Simulation summary

Crystal	Symmetry	Case	Theory	Remark	Highest optical phonon frequency at Γ [1/cm]
BaAg2SiSTe3	Cm	-	DFT-r2SCAN	without LO-TO splitting	500
triclinic YSc5WO12	P1	+2% biaxial strain in the (001) plane, other dimensions held	DFT-PBEsol	without LO-TO splitting	790